CrB-type ZrNi by LDA → electronic density of states near the Fermi level (within about 0.2 eV) 0.685 states/eV per atom, mean magnitude of the group velocity on the Fermi surface 3.223 10⁵ m/s
Mg2Y2ZnAu3 in I4mm by vdW-DF → electronic density of states near the Fermi level (within about 0.2 eV) 0.544 states/eV per atom
orthorhombic AgGaSn in Fmmm, No. 69 by BEEF-vdW → electronic density of states near the Fermi level (within about 0.2 eV) 0.418 states/eV per atom
B4N3P in P3m1 by HSE06 → electronic density of states near the Fermi level (within about 0.2 eV) 0.044 states/eV per atom
cubic Mg<sub>2</sub>ScPd in F-43m, No. 216 by AM05+SOC → electronic density of states near the Fermi level (within about 0.2 eV) 0.857 states/eV per atom, mean magnitude of the group velocity on the Fermi surface 3.481 10⁵ m/s
LaLi4In in Cmmm by PBEsol+D3(BJ) → electronic density of states near the Fermi level (within about 0.2 eV) 0.627 states/eV per atom
tetragonal MgRu<sub>2</sub>B<sub>2</sub> in P4/mbm, No. 127 by vdW-DF3-opt2 → electronic density of states near the Fermi level (within about 0.2 eV) 0.410 states/eV per atom
trigonal Sr<sub>2</sub>Zn<sub>3</sub> in P-3m1, No. 164 by vdW-DF-cx → electronic density of states near the Fermi level (within about 0.2 eV) 0.706 states/eV per atom
orthorhombic HfVC in Fmmm, No. 69 by r²SCAN → electronic density of states near the Fermi level (within about 0.2 eV) 0.586 states/eV per atom, isotropically averaged Drude plasma energy 4.316 eV, orientation-averaged ρλ product 10.81 10⁻¹⁶ Ω m²
3R-TaS<sub>2</sub>, uniaxial strain ∥ [0001]: -3% by r²SCAN+D3(BJ) → electronic density of states near the Fermi level (within about 0.2 eV) 0.750 states/eV per atom, mean magnitude of the group velocity on the Fermi surface 2.709 10⁵ m/s, strain energy 3.261 meV per atom, uniaxial stress (tension positive) -1.966 GPa
YAuInGa4 in P4/mmm by MS2 → electronic density of states near the Fermi level (within about 0.2 eV) 0.418 states/eV per atom
tetragonal Nb<sub>2</sub>Pt<sub>3</sub> in I4/mmm, No. 139 by r²SCAN → electronic density of states near the Fermi level (within about 0.2 eV) 0.528 states/eV per atom, shear modulus (VRH average) 107.4 GPa, modulus of elasticity (Hill average) 280.9 GPa, elastic constant C<sub>11</sub> 435.8 GPa, elastic constant C<sub>12</sub> 100.7 GPa, elastic constant C<sub>13</sub> 182.3 GPa
CaPdTe in P-6m2, on the lattice of SrPdTe by r²SCAN → electronic density of states near the Fermi level (within about 0.2 eV) 0.204 states/eV per atom, mean magnitude of the group velocity on the Fermi surface 3.662 10⁵ m/s, isotropically averaged Drude plasma energy 1.724 eV, in-plane Drude plasma frequency 1.860 eV, c-axis Drude plasma frequency 1.414 eV, orientation-averaged ρλ product 71.23 10⁻¹⁶ Ω m²
tetragonal RuNiIr in I4mm, No. 107, cell parameters taken from RuNiCu by LDA (VWN) → electronic density of states near the Fermi level (within about 0.2 eV) 1.258 states/eV per atom, mean magnitude of the group velocity on the Fermi surface 3.909 10⁵ m/s
cubic Lu<sub>3</sub>Zr in Pm-3m, No. 221, cell parameters taken from Sc<sub>3</sub>Zr by LDA → electronic density of states near the Fermi level (within about 0.2 eV) 0.977 states/eV per atom, mean magnitude of the group velocity on the Fermi surface 3.764 10⁵ m/s
perovskite Ti<sub>3</sub>AlC, (001) in-plane biaxial strain of +2.4% by mBEEF → electronic density of states near the Fermi level (within about 0.2 eV) 0.641 states/eV per atom, strain energy 16.77 meV per atom, mean biaxial stress (tension positive) 7.342 GPa